Computed values

- ZrSe2, 2D form: DFT (LDA) calculated smallest direct gap 1.018 eV